Simulation summary

Formula; Symmetry; Case; Functional; Remark; Result
ordered Zn0.75Cd0.25Te0.5Se0.5; Cmm2; -; optB88-vdW; doubtful: it includes the strain energy of another functional's geometry; heat of formation -0.6 eV atom⁻¹
MnRuP2; P21/m; (001) surface, 6.0 Å film; PBE; doubtful: it includes the strain energy of another functional's geometry; γ_surf 2.1 J m⁻²
YSc4N5; C2/m; -; PBEsol; -; bulk elastic modulus 203 GPa
Pb4Te3Se; -; sheet; PBE; doubtful: the cell and its end members may not have kept one structure; ΔE_mix vs. isostructural 2D PbSe and 2D PbTe 10.88 meV atom⁻¹
ordered AlAs0.5P0.5; P-4m2; -; PBEsol; -; bulk elastic modulus 79 GPa
ordered Mg0.25Cd0.25Zn0.5O; R3m; -; SCAN; -; heat of formation -1.8 eV atom⁻¹
ordered In0.5GaAl0.5O3; R3; Al_In× center, 40-atom cell; HSE06@PBE; -; "computed widest gap in the density of states around E_F 4.323 eV; computed electronic gap between occupied and empty levels 4.323 eV"
BaNCSCl; P21/m; (010) surface, 6.9 Å film; PBEsol; -; ionization potential (IP) 5.4 eV
ordered In1.5Al0.5S3; R3; -; r²SCAN; -; "cell length a 6.460 Å; unit cell dimension c 17.36 Å"
ordered In0.5Al0.5As0.875Sb0.125; Pm; S_As center (site 6 of 7), 1 in 14; PBE; -; substitutional energy 0.0 eV
MgZnNF; P-6m2; (11-20) surface, 3.5 Å film; PW91; doubtful: it includes the strain energy of another functional's geometry; γ_surf 0.5 J m⁻²
1T-nickel ditelluride; -; -; PBE+D3(BJ); -; mean density of states in a window of roughly ±0.4 eV centred on E_F 0.522 states/eV per atom
ordered In0.5Al0.5P; Pmn2_1; (100) surface, 6.0 Å film; r²SCAN; -; "mean NN distance 2.378 Å; height difference between the highest and lowest nuclei in the film 4.535 Å; minimum interatomic distance 2.303 Å"
Ga2AlP3; I-4m2; (100) surface, 5.8 Å film; PBEsol; -; γ_surf 1.0 J m⁻²
ordered PbSe0.5Te0.5; R-3m; (11-20) surface, 4.4 Å film; PBE; -; ionization potential (IP) 4.6 eV
InGa2Al3AsP5; Cm; -; PBEsol; -; average high-frequency dielectric constant 9.692